Calculated properties

With PBEsol, we obtain for Si: silicon with 3 N added, in charge state −1, structure 81ddc7 an E − E_start of -0.45 eV.